With DFT (LDA), we obtain for Pt2CuAl (Fm-3m, No. 225) a density of states within about 0.2 eV of the Fermi energy of 0.448 states/eV per atom, a Fermi-surface average of vF of 6.352 10⁵ m/s and a ΔE (vs. P4/mmm phase) of 52.88 meV atom⁻¹.
Calculations on Fr2AgAsCl6 (Fm-3m) with PET-MAD-S 1.6+D3(BJ) (machine-learned potential) yield a volume of 28 Å³/atom.
With WC, we obtain for LiLuSi2O6 (R-3, No. 148) a volume of 10 Å³/atom.
With hybrid DFT (HSE06), we obtain for ordered In0.5Al1.5O3 (R-3, No. 148) a calculated smallest direct gap of 5.760 eV.
Calculations on Ga3Al2As3P2 (Cm, No. 8) ([001]–[010] shear strain: +0.75%) with hybrid DFT (HSE06) yield a calculated smallest direct gap of 2.181 eV, a strain-induced change in total energy of 0.240 meV atom⁻¹ and a stress in shear of 0.468 GPa.
With PET-MAD-S 1.6 (machine-learned potential), we obtain for Li2InAlSe2S2 (C2, No. 5) a polycrystalline transverse sound velocity of 2.460 km/s and a θD from the mean sound velocity of 288.6 K.
Calculations on ScZn2SbO6 (R3, No. 146) (+1.2% uniaxial strain parallel to [0001]) with DFT (PBEsol) yield a volume of 11 Å³/atom.
With DFT (PBEsol), we obtain for RbCdYBrCl5 (P1, No. 1) a Voigt–Reuss–Hill shear modulus of 5.32 GPa, a Young's modulus (Voigt–Reuss–Hill average) of 14.17 GPa, a maximum phonon frequency at Γ (simulation cell) of 258.0 1/cm, an E_mix (ref. RbCdYBr6 and RbCdYCl6, both P312) of -0.597 meV atom⁻¹, a Poisson's ratio (Voigt–Reuss–Hill average) of 0.332 and a polycrystalline longitudinal sound velocity of 2.628 km/s.
With EAM (force field), we obtain for Pt3Pd2Cu (P-3m1) a Voigt–Reuss–Hill shear modulus of 61.94 GPa, a Young's modulus (Voigt–Reuss–Hill average) of 171.2 GPa, an elastic stiffness c11 of 362.7 GPa, an elastic stiffness c12 of 212.5 GPa, an elastic stiffness c13 of 181.2 GPa and an elastic stiffness c33 of 310.8 GPa.
With DFT (PBEsol), we obtain for LaYTa2O8 (P2, No. 3) (biaxially strained by -1.2% in the (001) plane) a volume of 13 Å³/atom.
With PET-OMAD-S (machine-learned potential), we obtain for ZrAl2Si (I4/mmm, No. 139) a bulk modulus K of 108 GPa.
Calculations on CuAg (P-6m2, No. 187) with DFT (r2SCAN) yield a calculated bandgap of 0.0 eV.